In the lab, In2Se3 (phase not stated) shows a smallest direct gap of 1.42 eV (direct). In the lab, In2Se3 (α) shows a band gap of 1.35 eV. DFT-HSE06 gives In$_{2}$Se$_{3}$ (R-3, no. 148) a calculated smallest direct band-gap energy E$_{g}$,dir of 0.60 eV, a bandgap calculated with spin–orbit coupling (SOC) of 0.39 eV and a calculated min. direct gap (incl. SOC) of 0.46 eV.
DFT-r2SCAN gives Ba2CuTi2F14 (C2/c) a calculated smallest direct band-gap energy E$_{g}$,dir of 1.96 eV.
DFT-HSE06 gives C$_{6}$H$_{4}$N$_{2}$S$_{4}$ (P2$_{1}$/c, no. 14) a calculated smallest direct band-gap energy E$_{g}$,dir of 2.87 eV and a bandgap calculated with spin–orbit coupling (SOC) of 2.84 eV.
DFT-HSE06 predicts that Ca2VO4Br (Pbcm) has a calculated smallest direct band-gap energy E$_{g}$,dir of 4.17 eV and a bandgap calculated with spin–orbit coupling (SOC) of 4.12 eV.
r2SCAN+U gives Mn$_{3}$TiO$_{6}$ (P1, no. 1) a calculated smallest direct band-gap energy E$_{g}$,dir of 0.57 eV.
GW (G₀W₀@HSE06) gives TiNbO$_{4}$ (I4$_{1}$md, no. 109) a calculated smallest direct band-gap energy E$_{g}$,dir of 1.49 eV, a bandgap calculated with spin–orbit coupling (SOC) of 1.47 eV, a Z factor at the valence band edge of 0.71 and a CBM quasiparticle weight Z of 0.78.
DFT-HSE06 predicts that C$_{12}$H$_{20}$F$_{2}$GeN$_{2}$O$_{2}$ (C2/c, no. 15) has a calculated smallest direct band-gap energy E$_{g}$,dir of 6.22 eV and a bandgap calculated with spin–orbit coupling (SOC) of 6.21 eV.
DFT-HSE06 gives YAg2IO6 (R-3) a calculated smallest direct band-gap energy E$_{g}$,dir of 2.98 eV, a bandgap calculated with spin–orbit coupling (SOC) of 2.90 eV and a calculated min. direct gap (incl. SOC) of 2.90 eV.
r2SCAN+U gives ZnFeAs$_{2}$O$_{7}$ (P2$_{1}$/c, no. 14) a calculated smallest direct band-gap energy E$_{g}$,dir of 1.50 eV.
DFT-HSE06 gives LiBaPO$_{4}$ (P31c, no. 159) a calculated smallest direct band-gap energy E$_{g}$,dir of 6.37 eV and a bandgap calculated with spin–orbit coupling (SOC) of 6.35 eV.
DFT-HSE06 gives RbFeTeO$_{6}$ (P312, no. 149) a calculated smallest direct band-gap energy E$_{g}$,dir of 2.74 eV and a bandgap calculated with spin–orbit coupling (SOC) of 2.69 eV.
DFT-HSE06 predicts that Ho2CuB4O10 (P2_1/c, #14) (remark: 4f levels left out) has a calculated smallest direct band-gap energy E$_{g}$,dir of 3.93 eV.
DFT-HSE06 gives Li$_{2}$SmSbSe$_{4}$ (P2/m, no. 10) (remark: 4f levels left out) a calculated smallest direct band-gap energy E$_{g}$,dir of 2.08 eV, a bandgap calculated with spin–orbit coupling (SOC) of 1.47 eV and a calculated min. direct gap (incl. SOC) of 2.01 eV.
DFT-HSE06 gives Gd2GeO5 (C2/c) a calculated smallest direct band-gap energy E$_{g}$,dir of 5.68 eV.
DFT-HSE06 predicts that Ba$_{2}$PmMoO$_{6}$ (C2/m, no. 12) (remark: 4f levels left out) has a calculated smallest direct band-gap energy E$_{g}$,dir of 1.30 eV.
GW (G₀W₀@r2SCAN) predicts that Sr3B2S6 (C2/c) has a calculated smallest direct band-gap energy E$_{g}$,dir of 4.22 eV, a Z factor at the valence band edge of 0.79, a CBM quasiparticle weight Z of 0.81, a bandgap calculated with spin–orbit coupling (SOC) of 4.20 eV and a calculated min. direct gap (incl. SOC) of 4.22 eV.
DFT-HSE06 gives CaB2TeO6 (R-3) a calculated smallest direct band-gap energy E$_{g}$,dir of 4.16 eV, a bandgap calculated with spin–orbit coupling (SOC) of 4.02 eV and a calculated min. direct gap (incl. SOC) of 4.02 eV.
r2SCAN+rVV10 predicts that TlAtBr$_{4}$ (C2/c, no. 15) has a calculated smallest direct band-gap energy E$_{g}$,dir of 1.08 eV, a bandgap calculated with spin–orbit coupling (SOC) of 0.68 eV and a calculated min. direct gap (incl. SOC) of 0.68 eV.
DFT-HSE06 predicts that K$_{3}$Re$_{2}$OBr$_{10}$ (I422, no. 97) has a calculated smallest direct band-gap energy E$_{g}$,dir of 1.32 eV.
DFT-HSE06 predicts that Zn4Ta2O9 (P-1) has a calculated smallest direct band-gap energy E$_{g}$,dir of 4.85 eV, a bandgap calculated with spin–orbit coupling (SOC) of 4.70 eV and a calculated min. direct gap (incl. SOC) of 4.79 eV.
DFT-HSE06 gives Ba$_{3}$Si$_{2}$P$_{4}$ (C2/c, no. 15) a calculated smallest direct band-gap energy E$_{g}$,dir of 1.55 eV and a bandgap calculated with spin–orbit coupling (SOC) of 1.24 eV.
DFT-HSE06 predicts that Cs3TlU2Te6 (C2/m) has a calculated smallest direct band-gap energy E$_{g}$,dir of 1.40 eV.
r2SCAN+rVV10 gives Na$_{2}$SrThSe$_{4}$ (P2/m, no. 10) a calculated smallest direct band-gap energy E$_{g}$,dir of 2.36 eV and a bandgap calculated with spin–orbit coupling (SOC) of 2.25 eV.
DFT-HSE06 predicts that MnAs2O4 (P42/mbc) has a calculated smallest direct band-gap energy E$_{g}$,dir of 3.32 eV.
DFT-HSE06 gives BaPbBr$_{4}$ (P4/mmm, no. 123) a calculated smallest direct band-gap energy E$_{g}$,dir of 3.75 eV, a bandgap calculated with spin–orbit coupling (SOC) of 3.10 eV and a calculated min. direct gap (incl. SOC) of 3.16 eV.
r2SCAN+rVV10 gives (NO2)BiF6 (Cmmm) a calculated smallest direct band-gap energy E$_{g}$,dir of 3.70 eV and a bandgap calculated with spin–orbit coupling (SOC) of 3.64 eV.
DFT-r2SCAN predicts that Rb$_{2}$PtClF$_{3}$ (Amm2, no. 38) has a calculated smallest direct band-gap energy E$_{g}$,dir of 2.62 eV and a bandgap calculated with spin–orbit coupling (SOC) of 2.30 eV.
DFT-HSE06 gives K$_{2}$NpPuSe$_{4}$ (P2/m, no. 10) a calculated smallest direct band-gap energy E$_{g}$,dir of 1.56 eV.
DFT-HSE06 gives Sr$_{5}$Ti$_{2}$N$_{6}$ (P-1, no. 2) a calculated smallest direct band-gap energy E$_{g}$,dir of 2.73 eV and a bandgap calculated with spin–orbit coupling (SOC) of 2.42 eV.
DFT-HSE06 predicts that BaMnGe$_{2}$Cl$_{8}$ (P-1, no. 2) has a calculated smallest direct band-gap energy E$_{g}$,dir of 3.94 eV.
r2SCAN+rVV10 gives H2SeO3 (P212121) a calculated smallest direct band-gap energy E$_{g}$,dir of 5.09 eV.
DFT-HSE06 predicts that KScSiS$_{4}$ (P2$_{1}$, no. 4) has a calculated smallest direct band-gap energy E$_{g}$,dir of 3.42 eV and a bandgap calculated with spin–orbit coupling (SOC) of 3.37 eV.